Simulation summary

| formula | space group | system | functional | remark | result |
|---|---|---|---|---|---|
| tetragonal (P42/nmc) HfO<sub>2</sub> with Zr on 25% of the cation sites, the dopants occupying adjacent cation planes in turn, normal to the c axis of the polar phase | - | no applied stress or strain, modeled with a Hf<sub>24</sub>Zr<sub>8</sub>O<sub>64</sub> cell | r2SCAN+rVV10 | - | effective coordination number (ECN) of Zr 6.8; average bond distance of Zr to its bonded neighbors 2.158 Å; effective coordination number (ECN) of Hf 6.6; average bond distance of Hf to its bonded neighbors 2.138 Å; effective coordination number (ECN) of O 3.3; average bond distance of O to its bonded neighbors 2.143 Å |
| adsorbed NH<sub>2</sub> on tetragonal MoSi<sub>2</sub>(112) (Si termination, Si precoverage 16.9 nm⁻²) | - | cell cross-section 1.24 nm^2 | optB88-vdW//rev-vdW-DF2 | the same calculation in rev-vdW-DF2 missed its lab check on clean surfaces; the surface itself rearranges; the layer rearranges into a lower form than its reference; the layer has a lower arrangement that the search missed | formation energy w.r.t. NH<sub>3</sub>(g) + H<sub>2</sub>(g) -1.09 eV; ΔΔE_ads vs. clean surface (positive = weaker binding) -0.04 eV |
| Co substituting for Cu at the (211) twin boundary in θ-CuAl2 | - | substituting for Cu 3.1 Å from the boundary plane, one solute atom per 0.74 nm² | r²SCAN | not checked against measurements | energy of the segregated solute minus that of the solute on a substitutional site in bulk CuAl<sub>2</sub> -0.32 eV |
| AlCl adlayer on Al-terminated RuAl(100) | - | cell cross-section 1.07 nm^2 | rev-vdW-DF2 | not checked against measurements; at best metastable in rev-vdW-DF2 | mean adsorption energy (per adsorbate, negative for favorable adsorption) at a surface density of 11.2 nm⁻² -1.48 eV |
| Bi-doped, O-deficient tetragonal ZrO<sub>2</sub> (P42/nmc) with Bi on 12.5% of cation sites and compensating vacancies on 3.12% of O sites | - | σ = 0, single SQS configuration, Zr<sub>28</sub>Bi<sub>4</sub>O<sub>62</sub> | HSE06 on r2SCAN+rVV10 geometries | the same calculation in r2SCAN+rVV10 missed its lab check | energy difference from the polar Pca2_1 phase, E − E(Pca2_1) -16.2 meV per formula unit |
| cleavage of iodine from surface-bound SiBrI<sub>2</sub>, with SiBrI and I both staying adsorbed, on TaSi<sub>2</sub>(10-12) terminated by silicon | - | - | r2SCAN+rVV10//rev-vdW-DF2 | not checked against measurements; the surface itself rearranges | ΔE of reaction with adsorbates at infinite separation -0.53 eV |
| dissociation step *Ti(C<sub>6</sub>H<sub>6</sub>)(NH<sub>3</sub>) → *Ti(NH<sub>3</sub>) + *C<sub>6</sub>H<sub>6</sub> on the (100) facet of TiN terminated by both N and Ti | - | - | harmonic transition-state theory on optB88-vdW//rev-vdW-DF2 | the same calculation in rev-vdW-DF2 missed its lab check on barriers | log10 of the forward rate constant in s⁻¹ at 200 °C -1.6; log10 of the forward rate constant in s⁻¹ at 300 °C 1.3; log10 of the forward rate constant in s⁻¹ at 400 °C 3.3; log10 of the reverse rate constant in s⁻¹ at 300 °C, per site at unit coverages 12.2 |
| V_O defect in amorphous In-Ga-Zn oxide, In/Ga/Zn = 2/1/3 | - | simulation cell of 162 atoms, sample ID 4, Fermi level at the conduction band bottom, energies vs. ½O<sub>2</sub> | r²SCAN | a learned potential made the glass; not checked against measurements | E<sub>f</sub> at the most stable site (q = 0) 2.73 eV |
| Pt(111), with a quarter layer of O in fcc hollows (2×2) | - | reaction Ru(dmbd)(CO)3 → Ru(dmbd)(CO)2* + CO* (dissociative adsorption; dmbd = 2,3-dimethylbutadiene), periodic surface cell, 1.07 nm² | r2SCAN+rVV10 | - | zero-point energy correction to the activation energy from the adsorbed state -0.02 eV; zero-point correction to E<sub>TS</sub>, with the separated reactants as the zero of energy -0.04 eV; zero-point energy correction to the adsorption energy before reaction -0.01 eV; ΔE<sub>ZPE</sub> of the product state, referenced to the separated reactants -0.01 eV |
| gaseous nBuOH | - | name: 1-butanol | binary-encounter-Bethe (BEB) theory on Hartree-Fock orbitals with an ωB97M-V threshold | not checked against measurements | Maxwellian electron-impact ionization rate coefficient at T<sub>e</sub> = 2 eV 1.6e-16 m³/s; Maxwellian electron-impact ionization rate coefficient at T<sub>e</sub> = 3 eV 1.6e-15 m³/s; Maxwellian electron-impact ionization rate coefficient at T<sub>e</sub> = 5 eV 1.2e-14 m³/s; Maxwellian electron-impact ionization rate coefficient at T<sub>e</sub> = 10 eV 7.5e-14 m³/s |
| amorphous Si<sub>3</sub>N<sub>4</sub> with 4.3×10¹⁴ cm⁻² NH<sub>2</sub> and 4.3×10¹⁴ cm⁻² NH | - | tricarbonyl(cycloheptatriene)molybdenum adsorbed on a full inhibitor layer of butanal (bound by butanal → C4H8O*; 0.9 per nm²), 1.16 nm² slab cell, gas phase at 10 Pa | transition-state theory on r2SCAN+rVV10 | not checked against measurements; one patch of a glass that a learned potential made; the slab has a lower form; with estimated vibrations | common logarithm of the fraction of sites occupied by the intact molecule at equilibrium at 250 °C, disregarding reactions -6.0 |
| Ru(0001) (clean surface) | - | tricarbonyl(1,3-cyclohexadiene)ruthenium adsorbed on a full inhibitor layer of butanethiol (bound by BuSH → C4H9S* + ½ H2; 5.7 per nm²), less one molecule per cell,, simulation cell cross-section 1.57 nm² | r2SCAN+rVV10 | not checked against measurements | molecular adsorption energy (negative if bound) -0.49 eV |
| amorphous SiO<sub>2</sub> with 4.1 OH per 100 Å² of surface | - | reaction O-[C5H13O2Si]* + Hf(OtBu)4 → O-Hf(OtBu)3* + [C5H13O2Si]OtBu (Hf(OtBu)4 = tetrakis(tert-butoxo)hafnium) at a full inhibitor layer of trimethoxy(propyl)silane (bound by Si(nPr)(OMe)3 + H* → SiC5H13O2* + CH4O; 2.8 per nm²), less one molecule per cell,, 1.45 nm² slab cell, gas phase at 10 Pa | transition-state theory on ωB97M-V//r2SCAN+rVV10 | not checked against measurements; an unconfirmed saddle; crowded by its periodic images; one patch of a glass that a learned potential made; the slab has a lower form; with estimated vibrations | log10 of the first-order rate constant for reaction of the adsorbed species, in s⁻¹, at 250 °C -11.6 |
| diamond cubic elemental silicon | Fd-3m, cubic | Au<sub>Si</sub>–O<sub>i</sub> center, charge -1, atom: Au with 4 Si at 2.36 to 2.39 Å and 1 O at 2.89 Å, part of the defect | PBEsol ΔSCF on r2SCAN geometries | such values missed their lab check, which had only other elements; the reference defect: the ground state's spin is unsure; one k-point can split like atoms by about 0.3 eV; the frozen core may make Au's shifts too large; less sure, as charge may have moved towards the hole | ΔE<sub>B</sub>(Au 4f) relative to Au_Si (q = -1) 0.14 eV |
| isolated neutral Hf–Pb diatomic system | - | lowest state found, E(AB) − E(A) − E(B) | scalar-relativistic PBE0 | not checked against measurements; lacks spin-orbit coupling, which matters here | interaction energy at a separation of 1.2 Å 141.8 eV; interaction energy at a separation of 1.3 Å 94.34 eV; interaction energy at a separation of 1.4 Å 62.94 eV; interaction energy at a separation of 1.5 Å 42.03 eV; interaction energy at a separation of 1.6 Å 27.72 eV; interaction energy at a separation of 1.8 Å 11.28 eV |
| AlB2-type yttrium diboride | - | relaxed using the r2SCAN functional | LAK + Boltzmann transport with a constant mean free path | the same calculation in r2SCAN missed its lab check; the mean Hall coefficient's sign depends on the scattering that is assumed | ordinary Hall effect (OHE) coefficient in a weak a-axis magnetic field at 295 K (negative for electrons) 0.947 ×10⁻¹⁰ m³/C; ordinary part of the weak-field Hall coefficient at 295 K for H//c (R<sub>H</sub> < 0 if electron-like) -0.774 ×10⁻¹⁰ m³/C; ordinary Hall coefficient R<sub>0</sub> in the weak-field limit at 295 K, averaged over directions (negative for electron-like carriers) 0.373 ×10⁻¹⁰ m³/C |
| bare Mo(110) | - | reaction MoCl5 → MoCl4* + Cl* at a full inhibitor layer of acetic acid (bound by AcOH → C2H3O* + O* + ½ H2; 3.9 per nm²), 1.54 nm² cell | optB88-vdW//r2SCAN+rVV10 | not checked against measurements; from a constrained structure, not a true saddle | transition-state energy referenced to the reactants at infinite separation -2.15 eV |
| 4H-SiC | P63mc | Ca on Si's site, on the quasi-cubic site of Si, net spin 2 μB at charge 0 and 1 μB at charge -1 | DD-r2SCAN | the spin is unsure | configuration coordinate displacement ΔQ for the 0/-1 transition 1.11 amu^½ Å; max. atomic displacement, 0/-1 0.11 Å |
| WSF<sub>3</sub> → WF<sub>3</sub> + S (gas phase) | - | - | CCSD(T)//ωB97X-D3(BJ) | not checked against measurements; some of this molecule's thresholds have a large triples correction; a ground state's spin is unsure | energy required to break the bond at T = 0 K 4.91 eV |
| wurtzite-type ZnO with calcium substituted on 41.7% of the cation sites | - | fully relaxed, single Zn<sub>28</sub>Ca<sub>20</sub>O<sub>48</sub> SQS, single domain | HSE | not checked against measurements | elastic stiffness constant C<sub>11</sub> 154 GPa; elastic stiffness constant C<sub>12</sub> 98 GPa; elastic stiffness constant C<sub>13</sub> 91 GPa; elastic stiffness constant C<sub>33</sub> 96 GPa; elastic stiffness constant C<sub>44</sub> 38 GPa |
| gas-phase dissociative ionization e⁻ + Hf(EtCp) → Hf + EtCp⁺ + 2 e⁻ | - | - | B2GP-PLYP-D3(BJ)//ωB97X-D3(BJ) | not checked against measurements; spin-contaminated; an atom's spin-orbit lowering may be too small; a ground state's spin is unsure | thermodynamic threshold (T = 0 K) 12.09 eV |
| clean GaN (10-10) | - | neutral S atom on N's site, periodic surface cell, 1.32 nm² | r2SCAN+rVV10 | the reference has a trapped carrier, so it depends on that one's depth | Bader charge of the S atom (in the top atomic layer) -0.97 e; Bader charge of the S atom (in the second atomic layer) -1.00 e; Bader charge of the S atom (in the third atomic layer) -1.07 e; Bader charge of the S atom (in the fourth atomic layer) -1.06 e; Bader charge of the S atom (in the sixth atomic layer) -1.06 e |
| AlMe3 adsorbed on fluorinated bixbyite In2O3(111), with 3.4 bridging F per nm² | - | non-dissociative adsorption, θ = 0.56 nm⁻² | ωB97M-V//r2SCAN+rVV10 | not checked against measurements; at best metastable, as a reacted form is lower in r2SCAN+rVV10 | E<sub>ad</sub> with ½ E(Al2Me6) as the gas-phase reference -1.57 eV |
| amorphous oxide with a metal composition of In:Ga:Zn = 10:1:1 | - | In atom (with a share of the trapped electrons; neighbours O at 2.03, 2.15, 2.16 and 2.29 Å; nearest metal In at 3.01 Å; 1.93 Å from the defect) at an O vacancy (charge 0; the missing O was bonded to 4 In; nearest metals In at 1.9 Å, In at 2.1 Å, In at 2.3 Å, In at 2.3 Å and In at 3.4 Å) | HSE06 on r2SCAN geometries | such values missed their lab check, which had only other elements; a learned potential made the glass | ¹¹⁵In nuclear quadrupole coupling constant (C_Q) -173 MHz; electric-field-gradient (EFG) asymmetry η 0.59 |
| amorphous InGaO_x (In/Ga = 1/5) | - | Ga atom (neighbours O at 1.83, 1.84 and 1.85 Å; H at 1.63 Å; nearest metal Ga at 2.75 Å; 1.63 Å from the defect) at an O vacancy holding one H (charge +1; as H on metal; the missing O was bonded to 3 Ga; nearest metals Ga at 1.8 Å, Ga at 1.8 Å, Ga at 2.2 Å, Ga at 3.5 Å and Ga at 3.9 Å) | HSE06 on r2SCAN geometries | such values missed their lab check; a learned potential made the glass; the sign means little, as η is near 1 | gallium-71 quadrupolar coupling C_Q -19.1 MHz; electric-field-gradient (EFG) asymmetry η 0.97 |
| surface reaction NbCl(ads) → Nb(ads) + Cl(ads) on Si-terminated NbSi<sub>2</sub>(10-12) | - | - | harmonic transition-state theory on optB88-vdW//rev-vdW-DF2 | the same calculation in rev-vdW-DF2 missed its lab check on barriers | log10 of the forward rate constant in s⁻¹ at 200 °C -0.8; log10 of the forward rate constant in s⁻¹ at 300 °C 1.4; log10 of the forward rate constant in s⁻¹ at 400 °C 3.0 |
| gaseous TaHCl2 | - | name: dichlorohydridotantalum | PBE0-D3(BJ)//ωB97X-D3(BJ) | not checked against measurements | vertical ionization energy 8.10 eV; adiabatic ionization potential 7.81 eV; vertical electron affinity 0.88 eV |
| hydroxylated MgO(111) (13.1 bridging OH/nm²) | - | C atom (in C6H6N; bonded to H and 2 C; one of 5 alike) of the adsorbed product of the step OH* + aniline → NHPh* + H2O, areal coverage of 1.09 per square nanometer | PBEsol ΔSCF on r2SCAN+rVV10 geometries | not checked against measurements; the product may have lower forms | core-level C 1s binding-energy shift (relative to C bonded to H and 2 C in gaseous aniline, 1.39 and 1.40 Å from its heavy neighbours) -2.84 eV |
| vacancy-compensated Al-doped Pca2₁ ZrO<sub>2</sub>, Al on 6.25% of cation sites and vacancies on 1.56% of O sites | - | (001) film, in-plane biaxial strain +1%, a single quasi-random Zr<sub>30</sub>Al<sub>2</sub>O<sub>63</sub> configuration, best (lowest) unconstrained path found for reversing P in 32 f.u. | DFT-LDA | not checked against measurements; the path passes a structure below both polar states | polarisation switching barrier 19.4 meV per formula unit |
| vacancy-compensated B-doped Pca2₁ HfO<sub>2</sub>, B on 6.25% of cation sites and vacancies on 1.56% of O sites | - | fully relaxed, one Hf<sub>30</sub>B<sub>2</sub>O<sub>63</sub> special quasirandom structure (SQS), single-domain, x_1 along the long axis and x_3 along P, with P referenced to fluorite | GGA-PBEsol | not checked against measurements | piezo coefficient d33 -1.7 pm/V; piezo coefficient d31 -2.8 pm/V; piezo coefficient d32 -1.9 pm/V; piezo coefficient d15 -1.7 pm/V; piezo coefficient d24 6.5 pm/V; d33,f (clamped film, along c) -3.22 pm/V |
| gas-phase dissociation ZrCl4(NMe3)⁺ (in loosely held pieces) → ZrCl4⁺ + NMe3 | - | - | ωB97M-V//ωB97X-D3(BJ) | not checked against measurements | dissociation energy (T = 0 K) 3.88 eV |
| single Sn atom on suspended monolayer h-BN with a six-atom nanopore (one ring missing) | - | - | HSE06+rVV10 on r2SCAN+rVV10 geometries | the same calculation in r2SCAN+rVV10 missed its lab check | E<sub>b</sub> at the lowest-energy site, relative to the free atom (positive = bound) 5.69 eV; saddle-point energy for permeation relative to the free atom -5.71 eV; ΔE at the most stable site, relative to an adatom on the defect-free sheet -5.15 eV; transition-state energy of through-layer migration, adatom on the pristine layer as reference -5.17 eV |